DFT results

| Crystal | Symmetry | Method | Result |
|---|---|---|---|
| Y3GaC | Pm-3m | r²SCAN | C_abs/V of a small sphere in water (400–700 nm) 12 μm²/μm³; C_abs/V of a small sphere in water (700–1350 nm) 4.1 μm²/μm³ |
| TlAgCuBr3 | P21/m | r²SCAN+rVV10 | barycentre of the filled part of the Cu 3d band referenced to the valence band edge E_v -1.09 eV; 4p orbital population per Br atom (occupied states) 5.5; barycentre of the filled part of the Br 4p band referenced to the valence band edge E_v -3.16 eV |
| Y3Pt4Al2 | C2/m | r²SCAN | N(E_F) with SOC 0.50 per eV per atom; cohesion energy calculated with SO coupling 5.66 eV per atom |
| TlTaCl6 | C2/c | r²SCAN+rVV10 | electron effective mass m* 1.70 m_0 |